DFT results

When ferroelectric orthorhombic (Pca2_1) HfO2(111) sandwiched between short-circuited Cr(111) electrodes (6 cation planes thick, bcc Cr strained to fit the film, abrupt single-domain model, polarization counted from cubic fluorite, at the interface that the polarization points toward) is calculated with r2SCAN+rVV10 (remark: not checked against measurements; the electrode is strained by up to 5.6%), the areal density of contacts between oxygen in the film and chromium in the electrode is 8.9 per nm², the shortest distance from a film oxygen atom to an electrode chromium atom is 1.84 Å, the average O(film)–Cr(electrode) bond length is 1.97 Å, the areal density of contacts between hafnium in the film and chromium in the electrode is 31.2 per nm², the shortest distance from a film hafnium atom to an electrode chromium atom is 2.74 Å and the average Hf(film)–Cr(electrode) bond length is 3.27 Å.